Compound  Symmetry  Theory  DOS within ~0.4 eV of E_F [states/eV per atom]  Electron spin polarization in an energy window around E_F [%]  Largest on-site spin moment [μB]
LuScMn2Ru2Si4  C222  optB88-vdW  0.532  -10.52  2.510